First-principles data

- pair of bare Ru(0001) and, as its reference, amorphous SiO2 with 4.1 OH/nm², initial uptake of bis(2,4-dimethylpentadienyl)ruthenium with no inhibitor, at 10 Pa precursor: transition-state theory on rev-vdW-DF2//r2SCAN+rVV10 (no better than guessing on published processes) (remark: this method missed its lab check on sticking probabilities; first steps on ideal surfaces, not a film's selectivity; one patch of a glass that a learned potential made; the slab has a lower form; this approach missed its lab check on selectivity; uptake on Ru(0001) may be too high; uptake on SiO2 is rough) log10 of the Ru(0001)/SiO2 uptake rate ratio at 150 °C 9.5, log10 of the Ru(0001)/SiO2 uptake rate ratio at 250 °C 8.4, log10 of the Ru(0001)/SiO2 uptake rate ratio at 350 °C 7.9